Computed values

Q: What does optB86b-vdW give for L1₂-ordered Pt<sub>3</sub>Ag (+1% strain applied along the [110] axis)?
A: The ⟨v<sub>F</sub>⟩ is 4.147 10⁵ m/s, the ΔE vs. the undeformed cell is 0.811 meV atom⁻¹ and the uniaxial tensile stress (negative in compression) is 1.621 GPa.